Computed values

## monoclinic Nb2VWAl2 (space group C2/m, no. 12)
rev-vdW-DF2 results
remark: doubtful: it includes the strain energy of another functional's geometry
formation energy referenced to the Imma phases of NbVAl and NbWAl: -12.07 meV/atom